crystal  space group  method  remark  result  experiment
Sr3MgH8  P6_3mc  DFT-r2SCAN  -  density of states effective mass for electrons 1.7 m0; effective density of states in the conduction band at room temperature 5.8e+19 per cm³; gap to the next-higher conduction band 0.00 eV; hole effective mass m_h* 2.4 m0; hole DOS effective mass 3.9 m0; valence band effective density of states N_v at room temperature 1.9e+20 per cm³  -
Co3Si  Fm-3m  DFT-r2SCAN  -  atomic volume 10.6 A^3/atom  -
Pd12Ag3Ge  P4/mmm  DFT-r2SCAN  -  Pd 4d orbital occupancy per atom 9.3; normalized first moment of the occupied Pd 4d projected density of states about E_F -2.40 eV; Ag 4d orbital occupancy per atom 9.8; normalized first moment of the occupied Ag 4d projected density of states about E_F -4.26 eV; Ge 4s orbital occupancy per atom 1.5; normalized first moment of the occupied Ge 4s projected density of states about E_F -8.92 eV  -
RbSrNbSe4  P21/m  r2SCAN+rVV10  -  m_e* 1.30 m0  -
Rb2Pb(SeO4)2  R-3m  r2SCAN shifted to the HSE06 gap  -  ordinary refractive index at 589 nm 1.81; refractive index along the c axis at 589 nm 1.82  -
Pt5ZnGe  P4/mmm  DFT-r2SCAN  -  density of states at the Fermi level with spin-orbit coupling 0.63 per eV per atom  -
K2Sm2PaSe6  C2/m  r2SCAN+rVV10  -  E(VB) − E(VB−1) in the spin channel of the valence-band maximum 1.81 eV; absolute energy difference between the majority- and minority-spin VBMs 1.75 eV  -
RbPbVS4  P21/m  r2SCAN+rVV10  -  energy offset between the first and second valence bands 0.00 eV  -
BaSiO3  P-1  DFT-HSE06  -  calculated E_g (direct) 5.94 eV; calculated E_g^SOC 5.94 eV  -
Mn12N5  P-31m  DFT-r2SCAN  -  Mn 3d orbital occupancy per atom 5.5; normalized first moment of the occupied Mn 3d projected density of states about E_F -3.22 eV; N 2p orbital occupancy per atom 4.4; normalized first moment of the occupied N 2p projected density of states about E_F -6.08 eV  -
TbDyAg2O4  P-3m1  DFT-r2SCAN  4f levels left out  convex hull distance ΔE_hull 3 meV/atom; mass per unit volume 7.51 g/cm³  -
Sr15Ca  P4/mmm  DFT-r2SCAN  -  magnetic polarization J 0.039 T; spin polarization ratio at the Fermi level -5 %  -
body-centered cubic Sn  -  DFT-HSE06  -  calculated band-gap energy 0.00 eV  Sn (α): band gap 0.0 eV (300 K, direct)
CaCu3Al2  Cmcm  DFT-r2SCAN  -  interband contribution to ε_2 at 3 eV 11; interband contribution to ε_2 at 5 eV 5.3  -
La6CoRu2  P21/c  DFT-r2SCAN  -  La 5d orbital occupancy per atom 2.2; normalized first moment of the occupied La 5d projected density of states about E_F -1.74 eV; La 4f orbital occupancy per atom 0.2; normalized first moment of the occupied La 4f projected density of states about E_F -1.61 eV; Co 3d orbital occupancy per atom 7.9; normalized first moment of the occupied Co 3d projected density of states about E_F -1.69 eV  -
La2ZnSn2  C2/m  DFT-r2SCAN  -  colour parameter L* 77; a* -2; b* 2; CIE 1976 a,b chroma 3  -
La3FeGa3Ge2  P-62m  DFT-r2SCAN  -  La 5d orbital occupancy per atom 2.2; normalized first moment of the occupied La 5d projected density of states about E_F -2.34 eV; La 4f orbital occupancy per atom 0.2; normalized first moment of the occupied La 4f projected density of states about E_F -1.52 eV; Fe 3d orbital occupancy per atom 6.7; normalized first moment of the occupied Fe 3d projected density of states about E_F -2.20 eV  -
Ag2Au3Ga2  C2/m  DFT-r2SCAN  -  Ga 4p orbital occupancy per atom 2.4; normalized first moment of the occupied Ga 4p projected density of states about E_F -4.18 eV  -
Mg8PdAu2  C2/m  DFT-r2SCAN  -  Fermi-level density of states 0.32 per eV per atom  -
C10H14CuIS2  C2/m  r2SCAN+rVV10  -  electron effective mass along the a axis 2.3 m0; electron effective mass along the b axis 2.5 m0; electron effective mass perpendicular to the ab plane 43 m0  -
Rb3La3ZrSe8  R-3m  r2SCAN+rVV10  -  hole effective mass in the ab plane 0.77 m0; m_h* along c 8.2 m0  -
Ni20Zn3B6  Fm-3m  DFT-r2SCAN  -  absorption cross section per particle volume (C_abs/V) for a small sphere immersed in water, 400 to 700 nm 20 μm²/μm³; absorption cross section per particle volume (C_abs/V) for a small sphere immersed in water, 700 to 1350 nm 4.1 μm²/μm³  -
TiWRe  Cmcm  DFT-r2SCAN  -  Ti 3d partial density of states at the Fermi level per eV per Ti atom 0.31; W 5d partial density of states at the Fermi level per eV per W atom 0.29; Re 5d partial density of states at the Fermi level per eV per Re atom 0.26  -
Re6RhPt  P-6m2  DFT-r2SCAN  -  colour parameter L* 78; a* 2; b* -5; CIE 1976 a,b chroma 5  -
SrRuO3  P63/mmc  DFT-r2SCAN  -  electric field gradient V_zz at Ru 7.57 ×10²¹ V/m²; asymmetry parameter of the electric field gradient at Ru 0.00; magnitude of e²qQ/h at the Ru site 84.2 MHz; frequency of the uppermost Ru NQR line 25.3 MHz  -
Ca2Ir2Pt  Immm  DFT-r2SCAN  -  shear elastic modulus 45.6 GPa; E-modulus 121 GPa; Poisson's ratio (μ) 0.33; mass per unit volume 10.6 g/cm³; inverse volume compressibility 108 GPa; universal anisotropy factor A_U 2.3  -
Y2NiMnO6  C2/m  r2SCAN+U  -  valence band effective density of states N_v at room temperature 2.2e+19 per cm³; E(VB) − E(VB−1) in the spin channel of the valence-band maximum 0.40 eV; absolute energy difference between the majority- and minority-spin VBMs 0.69 eV  -
BaRh2Sn3  Cmcm  DFT-r2SCAN  -  atomic volume 23.5 A^3/atom  -
Na2Ga3Sb3  Pnma  r2SCAN+rVV10  -  m_e* 0.19 m0  -
Rb2WI2Br4  I4/mmm  r2SCAN+U+rVV10  -  electric field gradient V_zz at Rb 1.80 ×10²¹ V/m²; asymmetry parameter of the electric field gradient at Rb 0.00; magnitude of e²qQ/h at the Rb site 5.82 MHz; frequency of the uppermost Rb NQR line 2.91 MHz; electric field gradient V_zz at W -23.8 ×10²¹ V/m²; asymmetry parameter of the electric field gradient at W 0.00  -
Mn3TeO8  P1  r2SCAN+U  -  density of states effective mass for electrons 4.1 m0; effective density of states in the conduction band at room temperature 2.1e+20 per cm³; energy distance to the next-lowest conduction band with the same spin orientation 0.29 eV; hole effective mass m_h* 2.5 m0; hole DOS effective mass 3.9 m0; valence band effective density of states N_v at room temperature 2e+20 per cm³  -
RbNiInCl6  P312  r2SCAN+U+rVV10  -  formation energy -1.47 eV per atom  -